Calculated properties

With PBEsol, we obtain for tin-site antimony (next to 4 Ge) in Sn2Ge9Si (#8) (1 out of 4) (remark: doubtful: it relaxed to a cell whose proportions differ from the given one's by over 8%) an energy of substitution of 0.5 eV. Calculations on the (1 0 0) facet of titanium indium antimonide Ti5In2Sb (#139) (4.1-Å-thick slab) with WC (remark: doubtful: it includes the strain energy of another functional's geometry) yield a surface formation energy of 1.6 J/m². Calculations on the (10-10) facet of BaSr2Ag6 intermetallic (#191) (7.1-Å-thick slab) with HSE06 yield a DOS near EF (about ±0.2 eV) of 0.300 states/eV per atom. Calculations on Mo substituting for Hf (next to 3 C and 3 N) in Hf2ZrC2N (P3m1) (1 in 8) with r2SCAN yield a lattice parameter a of 3.260 Å, a unit-cell parameter c of 7.974 Å, an average distance from the dopant site to its 6 nearest neighbors of 2.280 Å and a per-atom volume change ΔV/V0 of -1.282 %. Calculations on the neutral nickel vacancy (site 2 of 2) in nickel lead platinum oxide Ni2PbPtO6 (#146) (pure-element reservoirs, 40-atom supercell) with PBEsol yield an E_f of 0.8 eV. Calculations on the copper aluminum telluride CuAlTe2 (#43) with r2SCAN yield a lattice parameter a of 8.546 Å, a unit-cell parameter b of 8.550 Å, a unit-cell parameter c of 12.00 Å, a density of 5.239 g/cc, a mean nearest-neighbour distance of 2.596 Å and an average distance between Al and its 4 nearest neighbours of 2.639 Å. When CuAlTe2 (chalcopyrite, I-42d) is measured, the density is 5.5 g/cm³. Calculations on neutral copper on the gold site in AuCu3Zn4 intermetallic (#123) (32 atoms/cell) with v2-sregTM yield a DOS near EF (about ±0.4 eV) of 0.259 states/eV per atom. With r²SCAN+rVV10, we obtain for ordered MoS0.5SeTe0.5 (#8) (remark: doubtful) an electron band mass of 0.57 m0. With SevenNet-0 (machine-learned potential), we obtain for the (001) surface of Li2O (P42/mnm) (18.4 Å film) a surface formation energy of 1.0 J/m². Calculations on an isolated sheet of ordered Sn0.75Ge0.25SSe with PBEsol yield a CBM depth below vacuum of 5.4 eV. With r2SCAN, we obtain for the neutral nitrogen vacancy (site 2 of 4) in Ti3Nb2CN4 (#107) (50 atoms/cell) a DOS near EF (about ±0.4 eV) of 0.393 states/eV per atom. Calculations on the (1 0 0) facet of Ni5Sn intermetallic (#65) (3.7-Å-thick slab) with PBEsol yield a surface formation energy of 2.1 J/m². With PBEsol, we obtain for Hg2Tl4TeO (P2/m) a volume per atom of 29 Å³ per atom. With r2SCAN, we obtain for Ni substituting for Rh in Zr2NbRh (P4/mmm) (1 in 8) a DOS near EF (about ±0.4 eV) of 0.935 states/eV per atom. With r²SCAN0+SOC, we obtain for the neutral selenium vacancy (site 2 of 2) in Zn6S2Se3Te (#115) (24 atoms/cell) a calculated largest gap near EF of 2.791 eV and a calculated electronic gap between occupied and empty levels of 2.791 eV. With HSE06, we obtain for an AgBGeO4(1 0 0) slab (#82) (9.7-Å-thick slab) a valence band maximum below the vacuum level of 6.2 eV. Calculations on the potassium tin fluoride KSnF3 (#148) with SevenNet-0 (machine-learned potential) yield a min. optical phonon freq. at Γ (imag. as negative) of 84.68 1/cm. Calculations on Cs2SnCl2At2 (#139) with PBEsol yield an E_f of -1.4 eV atom⁻¹. With PBEsol, we obtain for Ti3VCo4 (P4/mmm) a net magnetization of 0.5 μ_B/atom. With r2SCAN, we obtain for the neutral oxygen vacancy (3-fold site) in a sheet of AgSeO3 (20 atoms/cell) (remark: doubtful) an electron work function of 6.0 eV. With PBEsol+DMFT, we obtain for Zr3Mn2Au intermetallic (#123) a largest long-lived d-shell local moment in the paramagnetic state of 0.480 μ_B and a maximum equal-time d-shell moment of 1.926 μ_B. With PBEsol, we obtain for the (100) surface of Ti2NiAl (I4/mmm) (8.2 Å film) a surface formation energy of 2.0 J/m². With HSE06, we obtain for SrCrNiP2 (I-4m2) a calculated Eg of 0.0 eV. Calculations on the titanium tantalum niobium carbide TiTa3NbC4 (#8) with HISS+SOC yield a DOS near EF (about ±0.4 eV) of 0.257 states/eV per atom. Calculations on a neutral oxygen interstitial defect in Nb4V2CN5 (#156) (pure-element reservoirs, 48-atom supercell) with AM05 (remark: doubtful: it includes the strain energy of another functional's geometry) yield an E_f of 3.3 eV. Calculations on the (110) surface of ZrAlMoN3 (I4mm) (4.3 Å film) with r2SCAN yield a calculated Eg of 0.0 eV. Calculations on the potassium sodium niobium selenide K2NaNbSe4 (#121) with r2SCAN yield a hole effective mass (harmonic mean over directions) of 0.894 m0. With r2SCAN, we obtain for the indium tantalum oxide InTaO4 (#12) a calculated Eg of 4.1 eV. With PET-OMat-S (machine-learned potential), we obtain for the (11-20) facet of calcium mercury bromide CaHgBr2 (#166) (10.4-Å-thick slab) a surface formation energy of 0.2 J/m². Calculations on a CsCl-type FeSi(1 1 0) slab (17.4-Å-thick slab) with LDA yield a DOS near EF (about ±0.2 eV) of 0.321 states/eV per atom. Calculations on copper-site gold in YCu4Al2 intermetallic (#139) (1 out of 16) with r2SCAN yield a lattice parameter a of 6.390 Å, a unit-cell parameter c of 5.124 Å, an average distance from the dopant site to its 11 nearest neighbors of 2.786 Å and a per-atom volume change ΔV/V0 of 1.512 %. Calculations on tantalum-site tungsten (site 1 of 2) in TaIr intermetallic (#51) (1 out of 12) with r²SCAN+rVV10 yield a DOS near EF (about ±0.4 eV) of 0.682 states/eV per atom.